ScBiO2Se (Cmcm)
functional: PBEsol0
remark: doubtful: it includes the strain energy of another functional's geometry
ΔH_mix relative to Bi2O2Se (I4/mmm) and Sc2O2Se (I4/mmm): 45.06 meV/atom

WSiC2 (#156), (11-20)-oriented surface, 7.7 Å thick film
functional: GGA-PBEsol
electron work function: 4.64 eV

VCr2O6 (#136), (001)-oriented surface, 17.1 Å thick film
functional: RPBE
largest local spin magnetic moment μ_spin: 2.288 Bohr magnetons

ordered Ga0.5Al0.5As (#156), (11-20)-oriented surface, 10.1 Å thick film
functional: MACE-MPA-0+D3(BJ) (machine-learned potential)
E_surf: 0.81 J m-2